ScGeSe3 (P-31m), start: r²SCAN, carriers: holes
functional: G0W0@r2SCAN, with spin-orbit coupling where it matters, averaged at 300 K, over all directions
average hole effective mass (G0W0): 1.22 m₀

PbNb2O6 (P-3)
functional: G0W0@r2SCAN, with spin-orbit coupling where it matters, averaged at 300 K, over all directions
average hole effective mass (G0W0): 0.75 m₀

BaIn2P2 (barium indium phosphide) (P63/mmc), start: r²SCAN, carriers: holes
functional: G0W0@r2SCAN, with spin-orbit coupling where it matters, averaged at 300 K, over all directions
average hole effective mass (G0W0): 0.17 m₀

ZnSiAs2 (I212121), start: r²SCAN, carriers: holes
functional: G0W0@r2SCAN, with spin-orbit coupling where it matters, averaged at 300 K, over all directions
average hole effective mass (G0W0): 0.41 m₀

CuAu-ordered GaSb0.5As0.5
functional: G0W0@r2SCAN, with spin-orbit coupling where it matters, averaged at 300 K, over all directions
average hole effective mass (G0W0): 0.30 m₀

ordered CaIn2As1.5P0.5 (P3m1), start: r²SCAN, carriers: holes
functional: G0W0@r2SCAN, with spin-orbit coupling where it matters, averaged at 300 K, over all directions
average hole effective mass (G0W0): 0.19 m₀

Mg2InSbTe2 (R3m)
functional: G0W0@r2SCAN, with spin-orbit coupling where it matters, averaged at 300 K, over all directions
average hole effective mass (G0W0): 0.23 m₀

ordered CaSn0.5Ge0.5Te2 (Cm), start: r²SCAN, carriers: holes
functional: G0W0@r2SCAN, with spin-orbit coupling where it matters, averaged at 300 K, over all directions
average hole effective mass (G0W0): 0.15 m₀